Relaxed structures from a DFT study of an ordered monolayer of the carboxylic acid C13H10O2 (R-COOH → RCOO* + ½ H2, R = biphenyl-4-yl) on bare Ta(110)

They can include metastable forms, forms that only their symmetry keeps from distorting, and reference structures, such as a clean host or a free molecule. Many lattices were held, and may come from another functional. Learned potentials proposed many of the starting structures, and made any amorphous part.

A slab (26 C, 18 H, 4 O and 28 Ta atoms), relaxed in rev-vdW-DF2 with the first 14 atoms held:
76
Lattice="-9.5081 2.6893 0 -0.9508 -5.3786 0 0 0 36" pbc="T T F"
Ta -2.852 -4.034 1
Ta -9.508 -1.345 1
Ta -6.656 -1.345 1
Ta -3.803 -1.345 1
Ta -0.951 -1.345 1
Ta -7.606 1.345 1
Ta -4.754 1.345 1
Ta -7.606 -2.689 3.329
Ta -4.754 -2.689 3.329
Ta -1.902 -2.689 3.329
Ta -8.557 0 3.329
Ta -5.705 0 3.329
Ta -2.852 0 3.329
Ta 0 0 3.329
Ta -9.523 -1.355 5.611
Ta -3.789 -1.365 5.615
Ta -6.647 -1.32 5.596
Ta -2.854 -4.047 5.685
Ta -0.947 -1.341 5.69
Ta -4.75 1.333 5.69
Ta -7.616 1.354 5.666
Ta -7.521 -2.613 7.91
Ta -4.691 -2.628 7.94
Ta -8.646 -0.067 7.902
Ta -1.957 -2.769 7.984
Ta -10.326 -2.684 8.035
Ta -5.851 -0.057 7.972
Ta -2.931 -0.08 7.954
O -2.362 -4.544 9.365
O -4.581 -4.026 9.505
O -6.553 1.297 9.459
O -8.896 1.216 9.573
C -3.287 -3.495 9.733
C -7.754 1.999 9.795
H -7.224 -1.246 10.6
H -4.948 -1.725 10.781
C -3.098 -2.824 11.039
C -8.622 -2.79 11.166
C -4.065 -1.872 11.412
C -7.768 -1.712 11.429
H -1.242 -3.778 11.623
C -1.995 -3.029 11.88
H -9.091 1.217 12.03
C -8.407 2.043 12.227
C -3.907 -1.11 12.555
C -7.633 -1.208 12.715
H -4.673 -0.374 12.81
H -7.001 -0.332 12.874
C -1.861 -2.276 13.05
C -2.792 -1.282 13.399
C -9.212 -2.837 13.522
H -0.996 -2.46 13.694
H -4.592 -4.091 13.764
C -8.343 -1.764 13.796
H -8.823 2.075 14.336
C -2.664 -0.456 14.618
C -3.201 0.846 14.664
H -6.183 -0.447 14.838
C -8.2 -1.19 15.153
C -7.028 -0.504 15.529
C -4.105 -3.778 15.836
H -4.526 -2.769 15.847
H -1.628 -1.968 15.773
H -10.172 -1.793 15.83
C -2.044 -0.958 15.776
C -9.244 -1.279 16.091
C -6.915 0.097 16.781
C -1.989 -0.2 16.946
C -3.503 -4.3 16.985
H -5.998 0.631 17.04
C -9.126 -0.687 17.349
C -7.968 0.013 17.697
H -1.507 -0.617 17.834
H -3.468 -3.707 17.902
H -9.957 -0.762 18.057
H -7.883 0.489 18.677

A slab (26 C, 18 H, 4 O and 28 Ta atoms), relaxed in rev-vdW-DF2 with the first 14 atoms held:
76
Lattice="-9.5081 2.6893 0 -0.9508 -5.3786 0 0 0 36" pbc="T T F"
Ta -2.852 -4.034 1
Ta -9.508 -1.345 1
Ta -6.656 -1.345 1
Ta -3.803 -1.345 1
Ta -0.951 -1.345 1
Ta -7.606 1.345 1
Ta -4.754 1.345 1
Ta -7.606 -2.689 3.329
Ta -4.754 -2.689 3.329
Ta -1.902 -2.689 3.329
Ta -8.557 0 3.329
Ta -5.705 0 3.329
Ta -2.852 0 3.329
Ta 0 0 3.329
Ta -9.517 -1.351 5.628
Ta -3.808 -1.338 5.635
Ta -0.97 -1.343 5.626
Ta -5.697 -4.021 5.664
Ta -2.875 -4.035 5.666
Ta -6.644 -1.334 5.658
Ta -7.606 1.33 5.661
Ta -7.61 -2.75 7.947
Ta -1.913 -2.689 7.911
Ta -8.586 -0.028 7.922
Ta -0.009 0 7.884
Ta -4.69 -2.657 7.996
Ta -5.744 -0.018 7.977
Ta -2.897 -0.033 7.996
O -2.271 -4.522 9.314
O -8.225 1.722 9.282
O -7.072 -0.223 9.6
O -4.435 -3.907 9.668
C -3.128 -3.423 9.731
C -6.957 1.177 9.758
H -0.567 -3.21 10.53
C -2.642 -2.75 10.955
C -6.611 1.65 11.116
C -1.256 -2.68 11.194
H -9.019 -2.134 11.156
H -5.099 0.132 11.427
C -8.201 -2.618 11.69
H -4.59 -2.165 11.693
C -3.509 -2.083 11.835
C -5.613 0.996 11.853
C -0.746 -1.922 12.241
H -9.17 0.846 12.37
C -2.99 -1.348 12.899
C -7.838 -2.157 12.952
C -1.603 -1.227 13.109
C -5.251 1.471 13.106
H -8.398 -1.323 13.381
H -3.681 -0.893 13.614
H -4.45 0.965 13.641
C -6.811 -2.778 13.686
H -3.344 -4.122 13.888
C -1.05 -0.407 14.207
C -2.536 -4.522 14.505
H -7.198 -0.293 14.77
H -9.053 0.834 14.761
C -6.396 -2.292 15.021
C -9.463 1.826 14.964
C -2.002 -3.742 15.531
C -6.706 -0.988 15.454
H -4.49 1.233 15.628
H -2.425 -2.755 15.736
C -5.693 -3.124 15.913
C -9.876 -2.772 15.985
C -0.915 -4.208 16.274
H -8.071 2.241 16.56
C -6.373 -0.557 16.737
H -9.994 -0.902 17.068
H -6.632 0.456 17.051
C -5.339 -2.685 17.188
C -5.689 -1.403 17.614
H -4.795 -3.36 17.855
H -5.425 -1.06 18.617
